DFT results

DFT (PBEsol) predicts that an ordered alloy with Ru substituting for 1 of 16 Cu atoms in Cu (space group Fm-3m, no. 225) (Cu15Ru (neutral, Im-3m), loaded in tension along [110] with the transverse and shear stresses relaxed) (remark: not checked against measurements; earlier instabilities weren't tested; too small to tell from the k-mesh's error) has a change in the ideal tensile strength from the pure host's of -1.9 %.